compound & space group & method & result \\
\hline
Ca$_{3}$YSn$_{12}$ & P4/mmm, no. 123 & DFT (r2SCAN) & ρλ along the worst axis 18.1 ×10⁻¹⁶ Ω m² \\
ScTe & P6$_{3}$/mmc, no. 194 & DFT (r2SCAN) & ρλ along the worst axis 42.4 ×10⁻¹⁶ Ω m² \\
U2CoC2H & Immm & DFT (r2SCAN) & ρλ along the worst axis 55.8 ×10⁻¹⁶ Ω m²; transport spin polarization P$_{t}$ -51 % \\
Sc$_{4}$HfRu & P4/mmm, no. 123 & DFT (r2SCAN) & ρλ along the worst axis 38.6 ×10⁻¹⁶ Ω m² \\
NiSi3P3 & P21 & DFT (r2SCAN) & ρλ along the worst axis 65.2 ×10⁻¹⁶ Ω m² \\
LaInGe & Cmcm & DFT (r2SCAN) & ρλ along the worst axis 41.2 ×10⁻¹⁶ Ω m² \\
SrRhGa$_{4}$Ge$_{2}$ & P4/mmm, no. 123 & DFT (r2SCAN) & ρλ along the worst axis 30.3 ×10⁻¹⁶ Ω m² \\
Mg$_{2}$FeRuP$_{2}$ & Ibam, no. 72 & DFT (r2SCAN) & ρλ along the worst axis 67.9 ×10⁻¹⁶ Ω m² \\
FeZnGe$_{4}$ & I4/mcm, no. 140 & DFT (r2SCAN) & ρλ along the worst axis 74.0 ×10⁻¹⁶ Ω m² \\
Y$_{2}$MnNi$_{3}$P$_{4}$ & P$\bar{4}$m2, no. 115 & DFT (r2SCAN) & ρλ along the worst axis 48.3 ×10⁻¹⁶ Ω m² \\
YMg$_{3}$Ag$_{4}$ & P4/mmm, no. 123 & DFT (r2SCAN) & ρλ along the worst axis 12.4 ×10⁻¹⁶ Ω m² \\
Ba2AuS & Pmmn & r2SCAN+rVV10 & ρλ along the worst axis 80.3 ×10⁻¹⁶ Ω m² \\